DFT results

Formula & Symmetry & Case & Theory & Remark & Result \\
\hline
Zr$_3$Mo$_2$AlN$_6$ & P3m1 & uniaxial [0001] strain of -1.5% & r²SCAN+SOC & - & mean density of states in a window of roughly ±0.4 eV centred on E$_F$ 0.351 states/eV per atom \\
TaNbMo4P6 & Cm & -4.5% biaxial strain in the (100) plane & r²SCAN & doubtful: the average over energy may be far from the value at the Fermi level itself, and can even change the other way & mean density of states in a window of roughly ±0.4 eV centred on E$_F$ 0.415 states/eV per atom \\
Ga$_3$B$_3$N$_5$As & P3m1 & - & r²SCAN+D4 & doubtful & mean density of states in a window of roughly ±0.4 eV centred on E$_F$ 0.105 states/eV per atom \\
TaMoS$_4$ & C2/m & uniaxial [010] strain of +3% & optB88-vdW & doubtful & mean density of states in a window of roughly ±0.4 eV centred on E$_F$ 0.423 states/eV per atom \\
Ti$_3$V$_3$Al$_2$C$_4$ & P$\bar{3}$m1 & - & LAK & - & mean density of states in a window of roughly ±0.4 eV centred on E$_F$ 0.366 states/eV per atom \\
NbWS$_3$Se & C2/m & under biaxial strain of +0.75% in the (100) plane & optB88-vdW & doubtful & mean density of states in a window of roughly ±0.4 eV centred on E$_F$ 0.465 states/eV per atom \\
FeGa$_4$ & Im$\bar{3}$m & - & r²SCAN & doubtful & mean density of states in a window of roughly ±0.4 eV centred on E$_F$ 0.704 states/eV per atom \\
ZrTi$_7$Si$_8$ & Pmmm & - & LDA & - & mean density of states in a window of roughly ±0.4 eV centred on E$_F$ 0.609 states/eV per atom \\
Ir$_5$CoAl$_6$ & Cmmm & - & PBE & - & mean density of states in a window of roughly ±0.4 eV centred on E$_F$ 0.252 states/eV per atom; spin polarization near E$_F$ 25.30 %; max. atomic spin moment m$_s$ 0.658 μB \\
rocksalt hafnium mononitride & Fm$\bar{3}$m & - & PBE & - & mean density of states in a window of roughly ±0.4 eV centred on E$_F$ 0.291 states/eV per atom \\
Ti$_4$GeSi$_7$ & C2 & - & r²SCAN & - & mean density of states in a window of roughly ±0.4 eV centred on E$_F$ 0.341 states/eV per atom \\
CaMgPt$_6$O$_8$ & Pm$\bar{3}$ & - & LAK & - & mean density of states in a window of roughly ±0.4 eV centred on E$_F$ 0.174 states/eV per atom \\
Ta5TiC3Si3 & Cm & -2.25% biaxial strain in the (001) plane & r²SCAN & - & mean density of states in a window of roughly ±0.4 eV centred on E$_F$ 0.378 states/eV per atom \\
BaFe2P2I2 & Immm & spins alternating (001) planes & PBE & - & mean density of states in a window of roughly ±0.4 eV centred on E$_F$ 0.529 states/eV per atom; max. atomic spin moment m$_s$ 1.238 μB \\
bismuth-II & - & - & PBEsol & doubtful & mean density of states in a window of roughly ±0.4 eV centred on E$_F$ 0.554 states/eV per atom; relative energy E$_{rel}$ (reference: Pm$\bar{3}$m structure) -16.27 meV/atom \\
WTiO4 & P2/c & - & r²SCAN & doubtful: the average over energy may be far from the value at the Fermi level itself, and can even change the other way & mean density of states in a window of roughly ±0.4 eV centred on E$_F$ 0.263 states/eV per atom \\